[MACE-MPA-0 (machine-learned potential)] GeSi11 [Pmm2], +2% [010] uniaxial strain: strain-induced change in total energy = 3.146 meV per atom, uniaxial stress (tension positive) = 2.442 GPa
[PET-OMat-S (machine-learned potential)] MoRuPt4Si6 [Pm], +3.38% shear strain between [010] and [001]: strain-induced change in total energy = 5.787 meV per atom, shear stress = 3.713 GPa
[PBE] CuGaSTe [I212121], (010) biaxial strain, ε = -2.4%: strain-induced change in total energy = 6.461 meV per atom, average of the two in-plane principal stresses (tension taken as positive) = -1.822 GPa
[PBEsol] ZnCdSi2O6 [Cm], +0.75% biaxial strain in the (010) plane: strain-induced change in total energy = 1.174 meV per atom, average of the two in-plane principal stresses (tension taken as positive) = 2.913 GPa
[PBE+D3(BJ)] Bi2TeI [R-3m], -3.6% biaxial strain in (0001), no Poisson relaxation: strain-induced change in total energy = 22.75 meV per atom, average of the two in-plane principal stresses (tension taken as positive) = -2.996 GPa
[revTPSS] Hf2CN [P4/mmm], -1.6% biaxial strain in the (001) plane (remark: doubtful): strain-induced change in total energy = 13.47 meV per atom
[rigid-ion Morse (force field)] tetragonal rutile SnO2, -3% [001] uniaxial strain: strain-induced change in total energy = 12.45 meV per atom, uniaxial stress (tension positive) = -11.20 GPa
[LDA] ordered Sn0.25Si0.75C [P-43m], +1% [111] uniaxial strain: strain-induced change in total energy = 1.628 meV per atom, uniaxial stress (tension positive) = 4.628 GPa
[PET-OMat-S (machine-learned potential)] NaAlSi [P4/nmm], -1% biaxial strain in the (110) plane: strain-induced change in total energy = 0.929 meV per atom, average of the two in-plane principal stresses (tension taken as positive) = -0.722 GPa
[PET-OMat-S (machine-learned potential)] hexagonal close-packed Ru, (10-10) biaxial strain, ε = -1.6%: strain-induced change in total energy = 14.08 meV per atom, average of the two in-plane principal stresses (tension taken as positive) = -10.71 GPa
[PET-OMAD-S (machine-learned potential)] C54-TiSi2, -2.4% [100] uniaxial strain: strain-induced change in total energy = 7.661 meV per atom, uniaxial stress (tension positive) = -7.604 GPa
[PET-OMat-S (machine-learned potential)] La2CrO6 [I-42m], (001) biaxial strain, ε = -0.5%: strain-induced change in total energy = 0.335 meV per atom, average of the two in-plane principal stresses (tension taken as positive) = -0.672 GPa
[PET-OMat-S (machine-learned potential)] ScInN2 [P4/mmm], +3.6% uniaxial strain along [110]: strain-induced change in total energy = 10.43 meV per atom, uniaxial stress (tension positive) = 7.087 GPa
[Stillinger-Weber (force field)] ordered Hg0.5Zn0.5S0.5Te0.5 [Pmm2], (001) biaxial strain, ε = +1.6%: strain-induced change in total energy = 2.918 meV per atom, average of the two in-plane principal stresses (tension taken as positive) = 1.102 GPa
[PET-OMat-S (machine-learned potential)] fluorite-type Al2Cu, +3% biaxial strain in (001), no Poisson relaxation: strain-induced change in total energy = 17.15 meV per atom, average of the two in-plane principal stresses (tension taken as positive) = 5.325 GPa
[Stillinger-Weber (force field)] ordered Cd0.25Hg0.25Zn0.5S [Cm], -3% biaxial strain in (100), no Poisson relaxation: strain-induced change in total energy = 23.94 meV per atom, average of the two in-plane principal stresses (tension taken as positive) = -5.747 GPa
[PBEsol] SbNbO4 [Pna21], +1% biaxial strain in the (001) plane: strain-induced change in total energy = 1.225 meV per atom, average of the two in-plane principal stresses (tension taken as positive) = 1.458 GPa
[PET-MAD-S 1.6+D3(BJ) (machine-learned potential)] Bi4Te3SSe2 [Pm], -1% uniaxial strain along [001]: strain-induced change in total energy = 0.232 meV per atom, uniaxial stress (tension positive) = -0.255 GPa
[PET-OMAD-S (machine-learned potential)] InGa3Al2P6 [Cm], +2.4% biaxial strain in (100), no Poisson relaxation: strain-induced change in total energy = 13.75 meV per atom, average of the two in-plane principal stresses (tension taken as positive) = 4.099 GPa
[MACE-MPA-0 (machine-learned potential)] PdRuSi2 [P21/m], (001) biaxial strain, ε = -1%: strain-induced change in total energy = 2.579 meV per atom, average of the two in-plane principal stresses (tension taken as positive) = -2.980 GPa
[vdW-DF-C09] AgO4I [I-42m], (001) biaxial strain, ε = +0.5%: strain-induced change in total energy = 0.213 meV per atom, average of the two in-plane principal stresses (tension taken as positive) = 0.442 GPa
[PET-MAD-S 1.6 (machine-learned potential)] alpha-Ti, (0001) biaxial strain, ε = +0.8%: strain-induced change in total energy = 1.430 meV per atom, average of the two in-plane principal stresses (tension taken as positive) = 1.635 GPa
[PBE+D3(BJ)] SnGeO4 [I-4m2], +2.4% uniaxial strain along [001]: strain-induced change in total energy = 2.963 meV per atom, uniaxial stress (tension positive) = 3.045 GPa
[CHGNet 0.3.0 (machine-learned potential)] Zn4InScO7 [P63/mmc], (0001) biaxial strain, ε = +3%: strain-induced change in total energy = 16.47 meV per atom, average of the two in-plane principal stresses (tension taken as positive) = 6.513 GPa
[PBE] ordered Hf0.25Zr0.25Ti0.5O2 [Pm], +1.6% biaxial strain in (001), no Poisson relaxation: strain-induced change in total energy = 6.951 meV per atom, average of the two in-plane principal stresses (tension taken as positive) = 3.840 GPa
[SevenNet-0 (machine-learned potential)] hexagonal CrSi2, (0001) biaxial strain, ε = -1.5%: strain-induced change in total energy = 4.901 meV per atom, average of the two in-plane principal stresses (tension taken as positive) = -4.667 GPa
[PBEsol] ordered Zr0.5Ti0.5O2 [Pc], +1.5% [100] uniaxial strain: strain-induced change in total energy = 1.762 meV per atom, uniaxial stress (tension positive) = 3.698 GPa
[PBEsol] Ru2PtAg [P3m1], (0001) biaxial strain, ε = +3% (remark: doubtful): strain-induced change in total energy = 37.37 meV per atom
[PBEsol] ordered Hg0.25Cd0.75S0.5Se0.5 [P3m1], +3% biaxial strain in (0001), no Poisson relaxation: strain-induced change in total energy = 16.66 meV per atom, average of the two in-plane principal stresses (tension taken as positive) = 3.329 GPa
[PBE+D3(BJ)] AlB5N6 [P-62m], +4.5% biaxial strain in (0001), no Poisson relaxation: strain-induced change in total energy = 104.0 meV per atom, average of the two in-plane principal stresses (tension taken as positive) = 36.01 GPa
[PET-MAD-S 1.6 (machine-learned potential)] ordered Ge0.875Si0.125 [P3m1], +3% biaxial strain in (0001), no Poisson relaxation: strain-induced change in total energy = 18.94 meV per atom, average of the two in-plane principal stresses (tension taken as positive) = 4.189 GPa
[MEAM (force field)] CoPd [R-3m], +1% [0001] uniaxial strain: strain-induced change in total energy = 1.323 meV per atom, uniaxial stress (tension positive) = 3.220 GPa